compound, symmetry, theory, computed widest gap near the Fermi level [eV], computed gap between filled and empty levels [eV]
trigonal Zn3SSeTe, "P3m1, #156", DFT-PBE, 0.319, 0.319